formula & symmetry & method & result \\
\hline
V$_{6}$RuIr & Amm2, orthorhombic & r²SCAN & plasma frequency 4.70 eV; rms Fermi velocity 4.48 ×10⁵ m/s; resistivity times mean free path 10.9 ×10⁻¹⁶ Ω m²; lowest plasma frequency 4.39 eV; highest plasma frequency 4.97 eV; resistivity times mean free path along best axis 9.69 ×10⁻¹⁶ Ω m² \\
TbCr$_{2}$Si$_{2}$ & I4/mmm, tetragonal & r²SCAN & plasma frequency 3.08 eV; rms Fermi velocity 3.74 ×10⁵ m/s; resistivity times mean free path 21.2 ×10⁻¹⁶ Ω m²; lowest plasma frequency 2.65 eV; highest plasma frequency 3.27 eV; resistivity times mean free path along best axis 19.4 ×10⁻¹⁶ Ω m² \\
Pd$_{8}$AgSi$_{2}$ & Immm, orthorhombic & r²SCAN & plasma frequency 4.29 eV; rms Fermi velocity 5.35 ×10⁵ m/s; resistivity times mean free path 15.9 ×10⁻¹⁶ Ω m²; lowest plasma frequency 4.23 eV; highest plasma frequency 4.38 eV; resistivity times mean free path along best axis 15.3 ×10⁻¹⁶ Ω m² \\
Li2IrIn & F-43m & r²SCAN & plasma frequency 6.18 eV; rms Fermi velocity 8.79 ×10⁵ m/s; resistivity times mean free path 11.5 ×10⁻¹⁶ Ω m² \\
NbV$_{2}$Mn$_{3}$ & P4/mmm, tetragonal & r²SCAN & plasma frequency 2.57 eV; rms Fermi velocity 2.76 ×10⁵ m/s; resistivity times mean free path 23.1 ×10⁻¹⁶ Ω m²; lowest plasma frequency 0.97 eV; highest plasma frequency 3.07 eV; resistivity times mean free path along best axis 16.6 ×10⁻¹⁶ Ω m² \\
Y3PdGa3 & C2/m & r²SCAN & plasma frequency 2.55 eV; rms Fermi velocity 3.33 ×10⁵ m/s; resistivity times mean free path 27.8 ×10⁻¹⁶ Ω m²; lowest plasma frequency 1.52 eV; highest plasma frequency 3.53 eV; resistivity times mean free path along best axis 15.7 ×10⁻¹⁶ Ω m² \\
V$_{12}$PtGe$_{3}$ & Pmmm, orthorhombic & r²SCAN & plasma frequency 2.13 eV; rms Fermi velocity 1.49 ×10⁵ m/s; resistivity times mean free path 17.8 ×10⁻¹⁶ Ω m²; lowest plasma frequency 1.93 eV; highest plasma frequency 2.23 eV; resistivity times mean free path along best axis 15.8 ×10⁻¹⁶ Ω m² \\
Cr$_{2}$Pd$_{6}$Cu & Fmmm, orthorhombic & r²SCAN & plasma frequency 3.03 eV; rms Fermi velocity 2.52 ×10⁵ m/s; resistivity times mean free path 16.0 ×10⁻¹⁶ Ω m²; lowest plasma frequency 2.85 eV; highest plasma frequency 3.35 eV; resistivity times mean free path along best axis 13.6 ×10⁻¹⁶ Ω m² \\
Y$_{6}$ScZn$_{2}$ & C2/m, monoclinic & r²SCAN & plasma frequency 2.24 eV; rms Fermi velocity 2.55 ×10⁵ m/s; resistivity times mean free path 27.0 ×10⁻¹⁶ Ω m²; lowest plasma frequency 1.76 eV; highest plasma frequency 2.66 eV; resistivity times mean free path along best axis 21.0 ×10⁻¹⁶ Ω m² \\
BaInCr2O8 & P-3 & r2SCAN+U & plasma frequency 0.57 eV; rms Fermi velocity 0.69 ×10⁵ m/s; resistivity times mean free path 113 ×10⁻¹⁶ Ω m²; lowest plasma frequency 0.53 eV; highest plasma frequency 0.64 eV; resistivity times mean free path along best axis 91.6 ×10⁻¹⁶ Ω m² \\
La$_{5}$AgSn$_{3}$ & P6$_{3}$/mcm, hexagonal & r²SCAN & plasma frequency 1.80 eV; rms Fermi velocity 2.80 ×10⁵ m/s; resistivity times mean free path 45.8 ×10⁻¹⁶ Ω m²; lowest plasma frequency 1.20 eV; highest plasma frequency 2.61 eV; resistivity times mean free path along best axis 22.2 ×10⁻¹⁶ Ω m² \\
TiNbAu$_{6}$ & C2/m, monoclinic & r²SCAN & plasma frequency 3.46 eV; rms Fermi velocity 3.94 ×10⁵ m/s; resistivity times mean free path 17.3 ×10⁻¹⁶ Ω m²; lowest plasma frequency 3.09 eV; highest plasma frequency 3.84 eV; resistivity times mean free path along best axis 14.1 ×10⁻¹⁶ Ω m² \\